{"formula": "am-InGaZnO4", "case": "O atom (neighbours Zn at 1.89 Å (which has 5 O), Zn at 1.95 Å (3 O), In at 2.05 Å (6 O); 2.84 Å from the defect) at an O vacancy holding two H (charge 0; as two H on metals; the missing O was bonded to 3 In and 1 Zn; nearest metals In at 2.1 Å, In at 2.3 Å, Zn at 2.3 Å, In at 2.4 Å and Zn at 2.9 Å)", "xc": "r2SCAN meta-GGA", "remark": "such values missed their lab check; a learned potential made the glass; includes a lasting rearrangement of the glass", "quadrupole coupling C_Q of ¹⁷O [MHz]": 4.47, "field-gradient asymmetry η": 0.61}
{"formula": "α-cristobalite SiO2(101) with 4.9 Si-CH3 per nm²", "case": "F atom (in FXe; bonded to Xe) of reacted XeF2 (split into CH3FXe (with CH3 from the slab, with no bond to the surface) and F (on Si)), coverage 0.61 per nm²", "xc": "HSE06 ΔSCF on r²SCAN+rVV10 geometries", "remark": "not checked against measurements; other products may be lower", "core-level F 1s binding-energy shift (relative to F bonded to Xe in gaseous XeF2) [eV]": -4.30}